First-principles data

| Formula | System | Functional | Remark | ⁷¹Ga QCC (C_Q) [MHz] |
|---|---|---|---|---|
| low-density a-InGaZnO₄ model with ρ = 5.53 g·cm⁻³ | Ga atom (bonded to 5 O; 3.92 Å from the defect) at an O vacancy holding two H (charge +2; as one H on metal and a hydroxyl; the missing O was bonded to 3 In and 1 Ga; nearest metals Ga at 1.9 Å, In at 2.3 Å, In at 2.4 Å, In at 2.6 Å and In at 3.5 Å) | LAK on r2SCAN geometries | such values missed their lab check; a learned potential made the glass; includes a lasting rearrangement of the glass | 14.8 |